Computed values

tetragonal Co$_8$V in No. 139 | DFT-r2SCAN | plasma frequency 4.70 eV | rms Fermi velocity 3.87 ×10⁵ m/s | resistivity times mean free path 9.50 ×10⁻¹⁶ Ω m² | lowest plasma frequency 4.45 eV | highest plasma frequency 5.17 eV | resistivity times mean free path along best axis 7.94 ×10⁻¹⁶ Ω m²
hexagonal Bi$_2$RuZr$_3$Y$_3$ in No. 189 | r2SCAN+rVV10 | plasma frequency 2.33 eV | rms Fermi velocity 2.61 ×10⁵ m/s | resistivity times mean free path 25.6 ×10⁻¹⁶ Ω m² | lowest plasma frequency 1.75 eV | highest plasma frequency 3.18 eV | resistivity times mean free path along best axis 14.7 ×10⁻¹⁶ Ω m²
monoclinic Rh$_4$TiHf$_2$As$_4$ in No. 6 | DFT-r2SCAN | plasma frequency 1.89 eV | rms Fermi velocity 1.78 ×10⁵ m/s | resistivity times mean free path 27.6 ×10⁻¹⁶ Ω m² | lowest plasma frequency 1.34 eV | highest plasma frequency 2.47 eV | resistivity times mean free path along best axis 18.2 ×10⁻¹⁶ Ω m²
Mg3Pd2Sn2 in C2/m | DFT-r2SCAN | plasma frequency 4.97 eV | rms Fermi velocity 8.07 ×10⁵ m/s | resistivity times mean free path 16.9 ×10⁻¹⁶ Ω m² | lowest plasma frequency 4.27 eV | highest plasma frequency 5.42 eV | resistivity times mean free path along best axis 15.3 ×10⁻¹⁶ Ω m²
orthorhombic GaLa$_2$Si$_2$ in No. 71 | DFT-r2SCAN | plasma frequency 3.61 eV | rms Fermi velocity 4.39 ×10⁵ m/s | resistivity times mean free path 18.5 ×10⁻¹⁶ Ω m² | lowest plasma frequency 2.88 eV | highest plasma frequency 4.33 eV | resistivity times mean free path along best axis 13.5 ×10⁻¹⁶ Ω m²
Y2ScAl in Imm2 | DFT-r2SCAN | plasma frequency 2.87 eV | rms Fermi velocity 2.97 ×10⁵ m/s | resistivity times mean free path 18.7 ×10⁻¹⁶ Ω m² | lowest plasma frequency 2.34 eV | highest plasma frequency 3.23 eV | resistivity times mean free path along best axis 15.7 ×10⁻¹⁶ Ω m²
monoclinic Al$_4$Ga$_3$Zn$_2$ in No. 12 | DFT-r2SCAN | plasma frequency 10.40 eV | rms Fermi velocity 14.0 ×10⁵ m/s | resistivity times mean free path 6.72 ×10⁻¹⁶ Ω m² | lowest plasma frequency 10.09 eV | highest plasma frequency 10.84 eV | resistivity times mean free path along best axis 6.18 ×10⁻¹⁶ Ω m²
Cu3SeCl2 in Cc | DFT-r2SCAN | plasma frequency 1.94 eV | rms Fermi velocity 2.16 ×10⁵ m/s | resistivity times mean free path 30.0 ×10⁻¹⁶ Ω m² | lowest plasma frequency 1.67 eV | highest plasma frequency 2.29 eV | resistivity times mean free path along best axis 21.4 ×10⁻¹⁶ Ω m²
rhombohedral Zn$_{15}$Rh$_2$Ca$_2$ in No. 166 | DFT-r2SCAN | plasma frequency 3.78 eV | rms Fermi velocity 4.54 ×10⁵ m/s | resistivity times mean free path 17.0 ×10⁻¹⁶ Ω m² | lowest plasma frequency 3.56 eV | highest plasma frequency 4.18 eV | resistivity times mean free path along best axis 14.3 ×10⁻¹⁶ Ω m²
Ti5NiIr4 in P4/mmm | DFT-r2SCAN | plasma frequency 4.58 eV | rms Fermi velocity 3.54 ×10⁵ m/s | resistivity times mean free path 9.15 ×10⁻¹⁶ Ω m² | lowest plasma frequency 4.55 eV | highest plasma frequency 4.60 eV | resistivity times mean free path along best axis 8.87 ×10⁻¹⁶ Ω m²
monoclinic Ga$_3$Pt$_8$La$_3$ in No. 12 | DFT-r2SCAN | plasma frequency 3.15 eV | rms Fermi velocity 4.76 ×10⁵ m/s | resistivity times mean free path 25.1 ×10⁻¹⁶ Ω m² | lowest plasma frequency 2.36 eV | highest plasma frequency 4.15 eV | resistivity times mean free path along best axis 15.5 ×10⁻¹⁶ Ω m²
monoclinic AgRh$_2$Mg$_8$ in No. 12 | DFT-r2SCAN | plasma frequency 4.90 eV | rms Fermi velocity 7.33 ×10⁵ m/s | resistivity times mean free path 15.6 ×10⁻¹⁶ Ω m² | lowest plasma frequency 4.63 eV | highest plasma frequency 5.04 eV | resistivity times mean free path along best axis 14.4 ×10⁻¹⁶ Ω m²
monoclinic PtCuS$_4$ in No. 15 | r2SCAN+rVV10 | plasma frequency 0.51 eV | rms Fermi velocity 1.24 ×10⁵ m/s | resistivity times mean free path 268 ×10⁻¹⁶ Ω m² | lowest plasma frequency 0.21 eV | highest plasma frequency 0.76 eV | resistivity times mean free path along best axis 134 ×10⁻¹⁶ Ω m²
tetragonal Pd$_5$YGe in No. 123 | DFT-r2SCAN | plasma frequency 3.89 eV | rms Fermi velocity 8.29 ×10⁵ m/s | resistivity times mean free path 27.3 ×10⁻¹⁶ Ω m² | lowest plasma frequency 3.58 eV | highest plasma frequency 4.04 eV | resistivity times mean free path along best axis 25.5 ×10⁻¹⁶ Ω m²
monoclinic W$_2$La$_2$C$_3$ in No. 12 | DFT-r2SCAN | plasma frequency 3.16 eV | rms Fermi velocity 4.49 ×10⁵ m/s | resistivity times mean free path 23.0 ×10⁻¹⁶ Ω m² | lowest plasma frequency 2.60 eV | highest plasma frequency 3.70 eV | resistivity times mean free path along best axis 18.3 ×10⁻¹⁶ Ω m²
Ta5Mo4Pd in P4/mmm | DFT-r2SCAN | plasma frequency 4.56 eV | rms Fermi velocity 4.68 ×10⁵ m/s | resistivity times mean free path 12.4 ×10⁻¹⁶ Ω m² | lowest plasma frequency 3.97 eV | highest plasma frequency 4.83 eV | resistivity times mean free path along best axis 10.7 ×10⁻¹⁶ Ω m²
monoclinic NiZnBi$_2$O$_6$ in No. 14 | r2SCAN+U | plasma frequency 0.29 eV | rms Fermi velocity 1.01 ×10⁵ m/s | resistivity times mean free path 650 ×10⁻¹⁶ Ω m² | lowest plasma frequency 0.24 eV | highest plasma frequency 0.33 eV | resistivity times mean free path along best axis 547 ×10⁻¹⁶ Ω m²
orthorhombic Ni$_3$TiSc$_2$ in No. 71 | DFT-r2SCAN | plasma frequency 3.64 eV | rms Fermi velocity 3.81 ×10⁵ m/s | resistivity times mean free path 14.9 ×10⁻¹⁶ Ω m² | lowest plasma frequency 1.97 eV | highest plasma frequency 4.69 eV | resistivity times mean free path along best axis 9.85 ×10⁻¹⁶ Ω m²
BaRhO3 in P63/mmc | DFT-r2SCAN | plasma frequency 2.27 eV | rms Fermi velocity 2.44 ×10⁵ m/s | resistivity times mean free path 28.0 ×10⁻¹⁶ Ω m² | lowest plasma frequency 0.70 eV | highest plasma frequency 3.81 eV | resistivity times mean free path along best axis 11.1 ×10⁻¹⁶ Ω m²
LaAg2 in Imma | DFT-r2SCAN | plasma frequency 3.84 eV | rms Fermi velocity 4.13 ×10⁵ m/s | resistivity times mean free path 15.2 ×10⁻¹⁶ Ω m² | lowest plasma frequency 3.37 eV | highest plasma frequency 4.30 eV | resistivity times mean free path along best axis 12.9 ×10⁻¹⁶ Ω m²
monoclinic NpPaRb$_2$Te$_4$ in No. 10 | r2SCAN+rVV10 | plasma frequency 0.83 eV | rms Fermi velocity 1.97 ×10⁵ m/s | resistivity times mean free path 153 ×10⁻¹⁶ Ω m² | lowest plasma frequency 0.54 eV | highest plasma frequency 1.08 eV | resistivity times mean free path along best axis 100 ×10⁻¹⁶ Ω m²
hexagonal W$_5$N$_6$ in No. 193 | DFT-r2SCAN | plasma frequency 1.67 eV | rms Fermi velocity 4.17 ×10⁵ m/s | resistivity times mean free path 78.0 ×10⁻¹⁶ Ω m² | lowest plasma frequency 1.63 eV | highest plasma frequency 1.69 eV | resistivity times mean free path along best axis 75.3 ×10⁻¹⁶ Ω m²
hexagonal GaMg$_7$ in No. 187 | DFT-r2SCAN | plasma frequency 5.85 eV | rms Fermi velocity 8.88 ×10⁵ m/s | resistivity times mean free path 13.4 ×10⁻¹⁶ Ω m² | lowest plasma frequency 5.80 eV | highest plasma frequency 5.95 eV | resistivity times mean free path along best axis 13.1 ×10⁻¹⁶ Ω m²
rhombohedral InPd$_2$Sr in No. 166 | DFT-r2SCAN | plasma frequency 6.10 eV | rms Fermi velocity 8.74 ×10⁵ m/s | resistivity times mean free path 11.9 ×10⁻¹⁶ Ω m² | lowest plasma frequency 4.01 eV | highest plasma frequency 6.91 eV | resistivity times mean free path along best axis 9.51 ×10⁻¹⁶ Ω m²